Computed values

step in which adsorbed CH3NCH2 and adsorbed O react to give adsorbed CH3NCH and adsorbed OH on Cu(111) | harmonic transition-state theory on optB88-vdW//rev-vdW-DF2 (remark: the same calculation in rev-vdW-DF2 missed its lab check on barriers; a lower minimum lies just before the saddle) | log10 k_fwd (s⁻¹ per site, unit coverages) at 200 °C 5.2 | log10 k_fwd (s⁻¹ per site, unit coverages) at 300 °C 6.4 | log10 k_fwd (s⁻¹ per site, unit coverages) at 400 °C 7.3
Ir(CH2CHCHCH2)_ads → Ir_ads + CH2CHCHCH2_ads on iridium (211) | harmonic transition-state theory on optB88-vdW//rev-vdW-DF2 (remark: the same calculation in rev-vdW-DF2 missed its lab check on barriers; the barrier may be too low, as DFT didn't follow the whole path; the saddle is mainly another motion than the bond's breaking) | log₁₀ of the forward rate constant kf (s⁻¹) at 200 °C 2.9 | log₁₀ of the forward rate constant kf (s⁻¹) at 300 °C 4.5 | log₁₀ of the forward rate constant kf (s⁻¹) at 400 °C 5.7 | log10 of the backward rate constant in site⁻¹ s⁻¹ at 300 °C and unit coverages 4.1
reaction Mo((CH3)3CN)(NH2)* → Mo((CH3)3CN)* + NH2* on Mo/N-terminated β-Mo2N(001) | harmonic transition-state theory on optB88-vdW//rev-vdW-DF2 (remark: the same calculation in rev-vdW-DF2 missed its lab check on barriers; the program warned about an electronic state) | log₁₀ of the forward rate constant kf (s⁻¹) at 200 °C -0.7 | log₁₀ of the forward rate constant kf (s⁻¹) at 300 °C 1.7 | log₁₀ of the forward rate constant kf (s⁻¹) at 400 °C 3.5 | log10 of the backward rate constant in site⁻¹ s⁻¹ at 300 °C and unit coverages 11.4
formation of HCl* and Al* from AlCl* and H* on W(110) | harmonic transition-state theory on r2SCAN+rVV10//rev-vdW-DF2 (remark: the same calculation in rev-vdW-DF2 missed its lab check on barriers) | log10 k_fwd (s⁻¹ per site, unit coverages) at 200 °C -13.7 | log10 k_fwd (s⁻¹ per site, unit coverages) at 300 °C -9.0 | log10 k_fwd (s⁻¹ per site, unit coverages) at 400 °C -5.6 | log10 of the backward rate constant in site⁻¹ s⁻¹ at 300 °C and unit coverages 11.8
*CHCHC(O)CHC → *CCHC(O)CHC + *H over Ru(0001) | harmonic transition-state theory on r2SCAN+rVV10//rev-vdW-DF2 (remark: the same calculation in rev-vdW-DF2 missed its lab check on barriers) | log₁₀ of the forward rate constant kf (s⁻¹) at 200 °C 11.2 | log₁₀ of the forward rate constant kf (s⁻¹) at 300 °C 11.6 | log₁₀ of the forward rate constant kf (s⁻¹) at 400 °C 11.9 | log10 of the backward rate constant in site⁻¹ s⁻¹ at 300 °C and unit coverages 8.1
*CH2CH2OH → *CHCH2OH + *H over Co(0001) | harmonic transition-state theory on optB88-vdW//rev-vdW-DF2 (remark: the same calculation in rev-vdW-DF2 missed its lab check on barriers) | log₁₀ of the forward rate constant kf (s⁻¹) at 200 °C 9.2 | log₁₀ of the forward rate constant kf (s⁻¹) at 300 °C 9.9 | log₁₀ of the forward rate constant kf (s⁻¹) at 400 °C 10.4 | log10 of the backward rate constant in site⁻¹ s⁻¹ at 300 °C and unit coverages 7.8
CH3N(CH)CCH* → CH3NCCH* + CH* on Al/Co-terminated CoAl(110) | harmonic transition-state theory on RPBE//rev-vdW-DF2 | log₁₀ of the forward rate constant kf (s⁻¹) at 200 °C 6.9 | log₁₀ of the forward rate constant kf (s⁻¹) at 300 °C 7.9 | log₁₀ of the forward rate constant kf (s⁻¹) at 400 °C 8.7 | log10 of the backward rate constant in site⁻¹ s⁻¹ at 300 °C and unit coverages 6.7
surface reaction Ti(NH3)F2(ads) → Ti(NH2)(HF)F(ads) on TiN(100) with N/Ti termination | harmonic transition-state theory on r2SCAN+rVV10//rev-vdW-DF2 (remark: the same calculation in rev-vdW-DF2 missed its lab check on barriers; probably too high; only an estimate, as no saddle converged) | log₁₀ of the forward rate constant kf (s⁻¹) at 200 °C -9.8 | log₁₀ of the forward rate constant kf (s⁻¹) at 300 °C -5.7 | log₁₀ of the forward rate constant kf (s⁻¹) at 400 °C -2.8 | log10 kb(300 °C) in s⁻¹, backward reaction 6.8
the reaction CH3* → CH2* + H* on Si-terminated C49-TiSi2(021) (axes a < c < b) | harmonic transition-state theory on optB88-vdW//rev-vdW-DF2 (remark: the same calculation in rev-vdW-DF2 missed its lab check on barriers) | log₁₀ of the forward rate constant kf (s⁻¹) at 200 °C 4.1 | log₁₀ of the forward rate constant kf (s⁻¹) at 300 °C 5.7 | log₁₀ of the forward rate constant kf (s⁻¹) at 400 °C 6.7 | log10 of the backward rate constant in site⁻¹ s⁻¹ at 300 °C and unit coverages 8.5
MoO(CH2CHCHCH2)* → MoO* + CH2CHCHCH2* on Mo(110) | harmonic transition-state theory on optB88-vdW//rev-vdW-DF2 (remark: the same calculation in rev-vdW-DF2 missed its lab check on barriers; close to its periodic image, so may depend on the cell's size) | log₁₀ of the forward rate constant kf (s⁻¹) at 200 °C 3.5 | log₁₀ of the forward rate constant kf (s⁻¹) at 300 °C 5.3 | log₁₀ of the forward rate constant kf (s⁻¹) at 400 °C 6.5
*CH2OH → *CHOH + *H over Rh(211) | harmonic transition-state theory on RPBE//rev-vdW-DF2 | log₁₀ of the forward rate constant kf (s⁻¹) at 200 °C 12.2 | log₁₀ of the forward rate constant kf (s⁻¹) at 300 °C 12.4 | log₁₀ of the forward rate constant kf (s⁻¹) at 400 °C 12.5 | log10 of the backward rate constant in site⁻¹ s⁻¹ at 300 °C and unit coverages 7.6
*SiIOCH3 → *CH3O + *SiI on the Si-terminated (10-12) facet of NbSi2 | harmonic transition-state theory on rev-vdW-DF2 (remark: this method missed its lab check on barriers; the surface itself rearranges; the barrier may be too low, as DFT didn't follow the whole path) | log₁₀ of the forward rate constant kf (s⁻¹) at 200 °C 12.5 | log₁₀ of the forward rate constant kf (s⁻¹) at 300 °C 12.5 | log₁₀ of the forward rate constant kf (s⁻¹) at 400 °C 12.6
*SiH2I → *SiHI + *H on Mo3Si(110) (Si-terminated) | harmonic transition-state theory on rev-vdW-DF2 (remark: this method missed its lab check on barriers) | log₁₀ of the forward rate constant kf (s⁻¹) at 200 °C 10.7 | log₁₀ of the forward rate constant kf (s⁻¹) at 300 °C 11.1 | log₁₀ of the forward rate constant kf (s⁻¹) at 400 °C 11.4 | log10 of the backward rate constant in site⁻¹ s⁻¹ at 300 °C and unit coverages 11.2
elementary step SiCl2F* → SiCl2* + F* on the Si-terminated (011) surface of MnP-type RhSi (axes b < a < c) | harmonic transition-state theory on r2SCAN+rVV10//rev-vdW-DF2 (remark: the same calculation in rev-vdW-DF2 missed its lab check on barriers) | log₁₀ of the forward rate constant kf (s⁻¹) at 200 °C 9.2 | log₁₀ of the forward rate constant kf (s⁻¹) at 300 °C 9.8 | log₁₀ of the forward rate constant kf (s⁻¹) at 400 °C 10.2 | log10 of the backward rate constant in site⁻¹ s⁻¹ at 300 °C and unit coverages 5.3
Ir–ligand bond breaking in Ir(CH3CH(CH2)CH3)(CO)3* to produce Ir(CO)3* + CH3CH(CH2)CH3* on the Al/Ir-terminated IrAl(110) slab | harmonic transition-state theory on rev-vdW-DF2 (remark: this method missed its lab check on barriers; a lower path, on which other bonds change too, may exist) | log₁₀ of the forward rate constant kf (s⁻¹) at 200 °C -0.9 | log₁₀ of the forward rate constant kf (s⁻¹) at 300 °C 1.6 | log₁₀ of the forward rate constant kf (s⁻¹) at 400 °C 3.3 | log10 of the backward rate constant in site⁻¹ s⁻¹ at 300 °C and unit coverages -0.4
cyclo[CH2CH2CH2CHCH]* → cyclo[CH2CH2CHCHCH]* + H* on Al/Ni-terminated NiAl(110) | harmonic transition-state theory on RPBE//rev-vdW-DF2 (remark: the reactant is unbound in this method, so this means little) | log₁₀ of the forward rate constant kf (s⁻¹) at 200 °C -2.2 | log₁₀ of the forward rate constant kf (s⁻¹) at 300 °C 0.2 | log₁₀ of the forward rate constant kf (s⁻¹) at 400 °C 2.0